Simulation summary

hexagonal Sc₃PdAl₃Si₂ (#189) | PBEsol | elastic modulus C33 200.9 GPa | elastic modulus C44 99.71 GPa | VRH Poisson's ratio 0.231 | isotropic aggregate V_P 7.188 km/s | transverse elastic wave velocity in the polycrystal 4.250 km/s | Debye characteristic temperature from elastic data 547.5 K
TaFeP (Pnma) | MS1 | density of states within about 0.4 eV of the Fermi energy 0.354 states/eV per atom
trigonal Ba₃MnSb₂O₆ (#164) | HSE06 | magnetic moment per atom 0.4 Bohr magnetons per atom
monoclinic TiS₂I₂ (#12), 2D sheet, 1 layer | PET-OMat-S+D3(BJ) (machine-learned potential) | cleavage energy E_cl 0.3 J/m2